At the rev-vdW-DF2 level, the reaction Rh(acac)* → Rh* + acac* on Rh(100) (acac: acetylacetonate) (remark: the barrier may be too low, as DFT didn't follow the whole path) shows a Rh-O bond length in the transition state (breaking bond) of 2.83 Å, a magnitude of the imaginary vibrational wavenumber at the saddle point, slab kept rigid of 125 cm-1, a total net Bader charge of the adsorbed species in the TS geometry of -0.73 e and a zero-point energy correction to the forward activation energy of -0.03 eV.
According to a mean-field microkinetic model on optB88-vdW//rev-vdW-DF2 (worse than guessing on published processes), thermal ALD of Ti5Si3 on Si/Ti-terminated Ti5Si3(0001) from TiCpCl3, then SiH2I2 (doses: 10 Pa for 2 s then 100 Pa for 10 s, with 5 s purges) (remark: this model missed its lab check; the model has no sink for the precursor's carbon, so any that stays limits growth; no growth of Ti5Si3; that may be false, as this functional puts deposition too far uphill; not yet steady) has a net growth per cycle (GPC) of Si at 200 °C of 0.030 atoms/nm² and a net growth per cycle (GPC) of Ti at 200 °C of 0.0057 atoms/nm².
According to rev-vdW-DF2, the dissociation of adsorbed N$_{2}$H$_{4}$ into adsorbed NH$_{2}$NH and H on NH-precovered Ru(10$\bar{1}$5) (8.9 NH per nm²) (A = 1.35 nm²) (remark: this method missed its lab check on clean surfaces' barriers; any barrier to entering the layer is left out) has an apparent activation energy relative to the gas-phase reactant of -0.39 eV.
At the r2SCAN level, a hydroxyl's H at an O vacancy holding two H (charge +2) in a-GaZnO (Ga:Zn = 5:1) (remark: such values missed their lab check, which had only other elements; a learned potential made the glass) shows a mean magnitude of the ²H quadrupolar coupling constant C_Q over 8 sites of 0.210 MHz, a ²H quadrupole coupling e²qQ/h (C_Q), smallest magnitude among 8 sites of 0.075 MHz, a max. absolute ²H QCC (C_Q, 8 sites) of 0.275 MHz and a ²H NQCC (C_Q) magnitude scatter (1σ, N = 8 sites) of 0.067 MHz.
According to PBEsol on HSE06 geometries, the Cl–Ti complex ($\mathrm{Cl_{C}}$–$\mathrm{Ti_{Si}}$) in 4H-SiC (4H polytype, charge -1, spin 1, on the quasi-cubic site of C and the quasi-cubic site of Si, about Cs symmetry, nucleus: Ti with 4 C at 2.05 to 2.47 Å and 1 Cl at 2.37 Å, part of the defect and with the most spin) (remark: not checked against measurements) has a nuclear quadrupole coupling constant C$_{Q}$ of ⁴⁷Ti of 39.8 MHz.
At the r²SCAN molecular dynamics level, one impact of a neutral 25 eV Ar atom on amorphous SiO$_{2}$ with 4.1 Si-CH$_{3}$ per nm² (incidence angle 0° from the normal, aiming point displaced 0.1 Å from the centre of the widest gap between the outermost atoms, closest approach of the incident line 1.83 Å to O 1.7 Å down and 1.53 Å to O 2.5 Å down from the top, substrate temperature 0 K, at the moment of largest force on the projectile) (remark: the total energy wasn't well conserved; one trajectory, not a mean; a learned potential made the glass) shows an E$_{kin}$ of the projectile of 7.23 eV.
According to r²SCAN+rVV10, the band of the Ge-H stretch of GeH bonded to Ge and two Si (one mode per cell) at the reacting site after the step PH3(g) → PH2* + H* (at two bonded surface atoms (bare Ge and bare Ge)) on otherwise hydrogen-covered silicon (110) face (simulation cell of 1.3 nm²) (remark: not checked against measurements; the product may have lower forms) has an IR intensity per cell with the field normal to the surface of 11 km/mol.
At the r2SCAN level, an O atom (bonded to 3 In and 1 Zn; 3.92 Å from the defect) at interstitial H (charge -1; as H on metal; nearest metals In at 1.8 Å, In at 1.9 Å, Zn at 2.6 Å, In at 3.2 Å and Zn at 3.5 Å) in amorphous In-Zn oxide (In:Zn = 2:1) (remark: not checked against measurements; a learned potential made the glass; usually not the lowest form at this charge; without the cell's charged background, about 0.2 eV higher per unit of positive charge; with the core hole its sign may differ) shows an O 1s BE shift (initial state only) vs. mean O BE of the defect-free film of 0.24 eV and a ΔE$_{B}$(O 1s, initial state) with respect to the same site in the defect-free cell of -0.21 eV.
According to PBEsol on r²SCAN geometries, In diffusion via vacancies in Ni$_{2}$Al$_{3}$ (space group P$\bar{3}$m1, No. 164) (Al-site substitutional–vacancy pair, vacancy also on the Al site) (remark: the same calculation in r2SCAN missed its lab check; an upper bound) has a diffusion activation energy at constant vacancy concentration of 0.54 eV.
At the HSE06 ΔSCF on r²SCAN+rVV10 geometries level, a surface Zr atom (bonded to 6 O, and to Cl of the adsorbate; 1.3 Å below the adsorbate-free surface's top heavy atom; one of 2 alike) beside intact adsorbed MoOCl4 on pristine ($\bar{1}$11) facet of m-ZrO$_{2}$ (adsorbed at a surface density of 0.75 × 10¹⁴ per cm²) (remark: its lab check passed, but had no case like this; partly dissociated, with a bond stretched by over 18%; less sure for a transition metal in a compound) shows an E$_{B}$(Zr 3d5/2) − E$_{B}$(substrate Zr 3d5/2) of 0.03 eV.
According to transition-state theory on r²SCAN+rVV10 with RPBE's prefactor, an isolated Ti adatom at a close-packed step edge of Ni(100) (remark: this method missed its lab check on barriers) has a per-path rate constant for adatom hopping on the terrace at 25 °C of 6400 s⁻¹, a per-path rate constant for adatom hopping on the terrace at 100 °C of 350000 s⁻¹, a per-path rate constant for adatom hopping on the terrace at 250 °C of 3.4e+07 s⁻¹ and a per-path rate constant for adatom hopping on the terrace at 400 °C of 4.3e+08 s⁻¹.
At the harmonic transition-state theory on rev-vdW-DF2 level, adsorbed Si$_{3}$H$_{8}$ reacting with adsorbed Br to give adsorbed SiH$_{3}$SiH$_{2}$SiH$_{2}$ plus adsorbed HBr on the Si-terminated (110) surface of Mo$_{3}$Si precovered with 7.4 Br per nm² (A = 1.35 nm²) (remark: this method missed its lab check on clean surfaces' barriers; it may split as it lands; the barrier may be too high, as the path starts above the reactants' lowest state; the layer rearranges into a higher form than its reference, and a lower one may exist) shows a log10(k$_{f}$/s⁻¹) at 200 °C, per site at unit coverages of -10.8, a log10(k$_{f}$/s⁻¹) at 300 °C, per site at unit coverages of -7.0 and a log10(k$_{f}$/s⁻¹) at 400 °C, per site at unit coverages of -4.4.
According to PBEsol ΔSCF on HSE06 geometries, a Si atom (bonded to 1 H at 1.64 Å, 3 Si at 2.33 to 2.34 Å and 1 Ge at 2.56 Å; bonded to the added H; 0.4 Å into the Si0.5Ge0.5 from the interface) at interstitial H (charge -1; 0.5 Å into the Si from the interface) in a stack of pseudomorphic Si$_{0.5}$Ge$_{0.5}$/Si(001) (remark: atoms' shifts narrowly missed their lab check; one small model of the interface; the frozen core made Si's shifts 12% too large in test molecules) has a shift in the silicon 2p core-electron binding energy from its mean inside the pristine Si$_{0.5}$Ge$_{0.5}$ of -0.42 eV, an initial-state component of the Si 2p binding-energy shift, referenced to the average peak position inside the pristine Si$_{0.5}$Ge$_{0.5}$ of -0.49 eV and a final-state shift ΔE$_{fin}$(Si 2p) relative to the defect-free Si$_{0.5}$Ge$_{0.5}$ interior mean of 0.07 eV.
According to r²SCAN+rVV10, antipolar orthorhombic (Pbca) HfO$_{2}$ co-doped with 3.12 cat.% Ca and 6.25 cat.% Nb (relaxed lattice parameters and positions (zero stress), one Hf$_{29}$Nb$_{2}$CaO$_{64}$ SQS, no configurational averaging) has a CN_eff(Nb) of 6.6, an average bond distance of Nb to its bonded neighbors of 2.049 Å, a CN_eff(Hf) of 6.8, an average bond distance of Hf to its bonded neighbors of 2.132 Å, a CN_eff(Ca) of 6.8 and an average bond distance of Ca to its bonded neighbors of 2.294 Å.
At the r²SCAN molecular dynamics level, a lattice As atom given an initial recoil energy in AlAs (space group F$\bar{4}$3m, No. 216) (4 Al nearest neighbours, 144-atom supercell at 0 K, initial velocity ~3° from [100] and 52° from the vector to one of those neighbours, aimed to miss the Al atom 4.3 Å ahead by 1.9 Å) shows a largest single-atom E$_{kin}$ excluding the struck atom, following a recoil of 6.91 eV of 0.6 eV, a largest single-atom E$_{kin}$ excluding the struck atom, following a recoil of 8.29 eV of 0.8 eV, a largest single-atom E$_{kin}$ excluding the struck atom, following a recoil of 9.95 eV of 1.0 eV, a largest single-atom E$_{kin}$ excluding the struck atom, following a recoil of 11.9 eV of 1.0 eV, a largest single-atom E$_{kin}$ excluding the struck atom, following a recoil of 13.1 eV of 0.7 eV and a largest single-atom E$_{kin}$ excluding the struck atom, following a recoil of 14.3 eV of 0.8 eV.
According to r2SCAN, an As atom occupying a Te lattice site ($\mathrm{As_{Te}}$) in ZnTe (space group F$\bar{4}$3m, No. 216) (net charge -1 e) has an off-centre shift of arsenic relative to the lattice site of 0.00 Å.
According to rev-vdW-DF2, Al/Ru-terminated RuAl(110) with an adlayer of O atoms (A = 1.01 nm²) (remark: not checked against measurements; the surface itself rearranges; lies above a mixture of thinner and denser layers in rev-vdW-DF2; may be far too high, as forms that rebuild the surface were set aside) has an E$_{form}$ per adsorbate (mean, 13.8 nm⁻², O$_{2}$(g) reference) of -2.97 eV.
At the r2SCAN level, a Pd atom occupying a Ga lattice site ($\mathrm{Pd_{Ga}}$) in zinc-blende GaAs (space group F$\bar{4}$3m, No. 216) (spin magnetic moments of 2 and 1 μB in charge states -1 and -2, respectively) (remark: the spin is unsure; such values missed their lab check) shows an emission bandwidth at 0 K for hole capture by a center of charge -2 of 0.11 eV.
At the PBEsol level, diffusion of the Al self-interstitial in bulk NiAl (remark: the same calculation in r2SCAN missed its lab check; the defect's lowest form includes an antisite, and might come apart) shows a migration activation energy of 0.33 eV.
According to harmonic transition-state theory on rev-vdW-DF2, the Co(CO)$_{4}$* + O* → Co(CO)$_{3}$* + CO$_{2}$* step on the (0001) surface of Co (remark: this method missed its lab check on barriers; a ligand is bound by another atom than usual; a lower path, on which other bonds change too, may exist; only an estimate, as no saddle converged) has a log10(k$_{f}$/s⁻¹) at 200 °C, per site at unit coverages of -9.6, a log10(k$_{f}$/s⁻¹) at 300 °C, per site at unit coverages of -5.7, a log10(k$_{f}$/s⁻¹) at 400 °C, per site at unit coverages of -2.9 and a log10 of the reverse reaction rate per site in s⁻¹ at unit coverages and 300 °C of 1.3.
According to r2SCAN, the 13 non-hydroxyl O atoms (those within 4 Å of the defect) at interstitial H (charge +1; as a hydroxyl; nearest metals Ga at 2.4 Å, Ga at 2.4 Å, Ga at 2.8 Å, Ga at 3.0 Å and Ga at 3.3 Å) in amorphous Ga$_{2}$O$_{3}$ (a-Ga$_{2}$O$_{3}$) (remark: not checked against measurements; a learned potential made the glass; without the cell's charged background, about 0.2 eV higher per unit of positive charge) has a mean O 1s binding energy shift in the initial-state approximation, relative to the same atoms without the defect of 0.15 eV.
According to ωB97M-V//r²SCAN+rVV10, the reaction O-H* + O-Ta(NtBu)(NEt2)2* → (O)2Ta(NtBu)(NEt2)* + HNEt2 (later ligand exchange; following O-H* + Ta(NtBu)(NEt2)3 → O-Ta(NtBu)(NEt2)2* + HNEt2; the grafted Ta is bonded to one O of the surface) on amorphous Ta$_{2}$O$_{5}$ with 4.7×10¹⁴ OH/cm² (surface supercell of 1.27 nm²) (remark: not checked against measurements; may be largely strain; one patch of a glass that a learned potential made; other bonds change too; the starting surface has a lower form) has a ΔE$_{rxn}$ (separated products) of 0.39 eV, an energy of reaction to the adsorbed products (desorption not included) of -0.34 eV and a desorption energy of the volatile product of 0.73 eV.
At the r²SCAN+rVV10 level, the reaction Si2H6(g) → SiH3* + SiH3* (dissociative adsorption; SiH3 goes to the Ge atom and SiH3 to the B atom) at the two atoms of one dimer (bare Ge and bare B) on otherwise H-covered Ge(001)-2×1 (2.56 nm² cell) (remark: its electronic state is in doubt) shows a zero-point energy correction to the reaction energy from the separated reactants to the product of 0.03 eV.
According to r2SCAN, GaAlAs2 (P-4m2) with Cd on 12.5% of the Ga sites (1.4×10²¹ cm⁻³) (ordered alloy, periodic array of neutral dopants, at the undoped r2SCAN lattice, no spin-orbit coupling) (remark: the same calculation in HSE06 missed its lab check) has a theoretical shift in bandgap energy from the undoped to the doped crystal (host-like band edges) of 0.028 eV.
According to transition-state theory on rev-vdW-DF2//r²SCAN+rVV10, the etch step (*N)2(*NH)SiF + HF(g) + MeOH(g) → (*N)2SiF2···*NH2 + CH3OH(g) (HF adding across the Si-N back bond (to *NH), with MeOH as the proton's relay) on β-Si$_{3}$N$_{4}$(0001) with surface group densities of 6.0 nm⁻² for NH$_{2}$ and 6.0 nm⁻² for NH (in-plane cell area of 1.50 nm²) (remark: r2SCAN+rVV10 missed its lab check on barriers; a higher saddle may lie on the way; the products lie above the transition state) has a log10 of the rate constant in s⁻¹ for reaction from the adsorbed state at 25 °C of -8.2, a log10 of the rate constant in s⁻¹ for reaction from the adsorbed state at 250 °C of 0.4 and a log10 of the rate constant in s⁻¹ for reaction from the adsorbed state at 600 °C of 5.0.
At the DD-r²SCAN level, a Mo atom occupying an Al lattice site ($\mathrm{Mo_{Al}}$) in alpha-Al$_{2}$O$_{3}$ (spin magnetic moments of 2 and 1 μB in charge states -1 and -2, respectively) (remark: such values missed their lab check) shows an optical ionization energy (vertical) for electron detrapping from charge -2 of 2.35 eV and a vertical emission energy for radiative capture of a hole by the defect in charge state -2 of 7.80 eV.
At the r²SCAN + one-dimensional multiphonon theory with HSE06 coupling level, S on N's site next to a vacancy of N in wurtzite GaN (space group P63mc) (net spin 1 μB at charge +1 and 0 μB at charge 0) (remark: other routes probably dominate; such values missed their lab check badly, and real capture can be far faster) shows a hole trapping cross-section at 300 K, direct multiphonon mechanism, trap charge 0 before capture of 3.5e-21 cm².
According to r²SCAN with half a core hole, the mean spectrum of 8 random O atoms in amorphous InGaZnO_x (In/Ga/Zn molar ratio 1/4/1) (quenched structure 7, no defects, broadening of 1 eV, energy axis shifted so the ZnO peak matches experiment) (remark: such values missed their lab check; a learned potential made the glass) has an O K-edge absorption onset at a cross section of 0.25 Mb of 532.26 eV, a center of gravity of the O K-edge absorption from 528 to 548 eV of 539.11 eV, an O K-edge XAS peak position (1st of 2 peaks) of 535.3 eV and an absorption peak position E$_{peak}$ at the O K edge (peak 2 of 2) of 538.1 eV.
According to G0W0@ωB97X-D3(BJ)//ωB97X-D3(BJ), gaseous V(OMe)2 (name: dimethoxovanadium) (remark: not checked against measurements) has an IE of occupied level 7, numbered from the top with degenerate levels merged of 15.9 eV, an IE of occupied level 8, numbered from the top with degenerate levels merged of 21.8 eV and an IE of occupied level 9, numbered from the top with degenerate levels merged of 30.0 eV.
According to optB88-vdW on rev-vdW-DF2 geometries, an ordered monolayer of the carboxylic acid C13H23F3O2 (R-COOH → RCOO* + ½ H2, R = 12,12,12-trifluorododecyl) on bare Au(111) (remark: not checked against measurements; without the herringbone reconstruction; a small difference, which magnifies errors) has a ΔE per added molecule (3.43 → 3.92 molecules/nm², ΔE < 0 favorable) of -0.9 eV and a ΔE per added molecule (3.92 → 4.58 molecules/nm², ΔE < 0 favorable) of -1.9 eV.
At the RPBE level, an AsGaIn≡As• centre near the interface of Al$_{2}$O$_{3}$ on As-terminated In$_{0.5}$Ga$_{0.5}$As(001) (1.3 Å into the In0.5Ga0.5As from interface 1, the upper As-terminated (001) face of In0.5Ga0.5As against Al2O3, total charge 0, reaction: among the atoms of As-H + HCl, a step that breaks As-H and As-H and forms H-H) (remark: one path at one site in one model; not checked against measurements) shows a reaction energy, ΔE of 0.58 eV.
At the vdW-DF2 level, Hf(NMe2)4 adsorbed on Pt(111), with a quarter layer of O in fcc hollows (2×2) (coverage 0.94 per nm², reacted: split into HfC8H23N4 (on O and Pt) and H (on Pt), 2 C-H bonds opened and 1 N-H bond formed) (remark: not checked against measurements; other products may be lower) shows a reactive chemisorption energy, gas-phase reference (negative = exothermic) of -2.91 eV.